Calculated properties

- monoclinic CoCuMnTe3 in P2_1/m: r2SCAN+rVV10 Te 5s electron count per atom (filled states) 1.9, occupied Te 5s band center relative to the Fermi level -11.41 eV, Te 5p electron count per atom (filled states) 4.5, occupied Te 5p band center relative to the Fermi level -3.03 eV
- tetragonal PbPt5Si in P4/mmm: r2SCAN Pt 5d electron count per atom (filled states) 9.1, occupied Pt 5d band center relative to the Fermi level -3.41 eV, Pb 6s electron count per atom (filled states) 1.6, occupied Pb 6s band center relative to the Fermi level -9.06 eV, Pb 6p electron count per atom (filled states) 2.4, occupied Pb 6p band center relative to the Fermi level -4.86 eV